First-principles data

## L12 FePd3 (Pm-3m, No. 221), at 7.5 GPa
r2SCAN+rVV10 results
density of states N(E) averaged over approximately E_F ± 0.2 eV: 0.594 states/eV per atom
avg. Fermi velocity v_F: 3.996 10⁵ m/s
DOS spin polarization near E_F: -46.85 %
largest atomic spin magnetic moment: 3.468 μ_B
measured: FePd3 (Cu3Au type, Pm-3m) at ambient pressure: ordered moment = 2.73 μB (for Fe, 300 K, neutron diffraction and magnetization)

## BaNi3Li2 (P6/mmm, No. 191), keeping the BaNi3Zn2 lattice
HSE06 hybrid DFT results
density of states N(E) averaged over approximately E_F ± 0.2 eV: 0.310 states/eV per atom
DOS spin polarization near E_F: -32.46 %
largest atomic spin magnetic moment: 0.220 μ_B

## Co2AlSi (Fm-3m), +0.8% biaxial strain in the (110) plane
DFT-LDA results
density of states N(E) averaged over approximately E_F ± 0.2 eV: 0.593 states/eV per atom
avg. Fermi velocity v_F: 3.438 10⁵ m/s
DOS spin polarization near E_F: 2.11 %
largest atomic spin magnetic moment: 0.463 μ_B
energy relative to the unstrained structure: 1.707 meV atom⁻¹
average of the two in-plane principal stresses (tension taken as positive): 3.265 GPa

## hexagonal V2N
DFT (PBEsol) results
density of states N(E) averaged over approximately E_F ± 0.2 eV: 0.542 states/eV per atom

## eta-Hf3N2 (R-3m, No. 166)
DFT (PBEsol) results
density of states N(E) averaged over approximately E_F ± 0.2 eV: 0.341 states/eV per atom

## Zr5C (R-3m)
r2SCAN meta-GGA results
density of states N(E) averaged over approximately E_F ± 0.2 eV: 1.023 states/eV per atom
Hill-averaged shear modulus G_H: 42.36 GPa
Hill Young's modulus E_H: 111.7 GPa
C11: 205.9 GPa
C12: 69.01 GPa
C13: 48.77 GPa

## MnPt5 (Cmmm, No. 65)
r2SCAN meta-GGA results
density of states N(E) averaged over approximately E_F ± 0.2 eV: 0.799 states/eV per atom
DOS spin polarization near E_F: 19.99 %
largest atomic spin magnetic moment: 4.164 μ_B

## Ni3InSn2 (P6/mmm, No. 191), (0001) in-plane biaxial strain of -3%
r2SCAN meta-GGA results
density of states N(E) averaged over approximately E_F ± 0.2 eV: 0.379 states/eV per atom
energy relative to the unstrained structure: 27.81 meV atom⁻¹
average of the two in-plane principal stresses (tension taken as positive): -9.286 GPa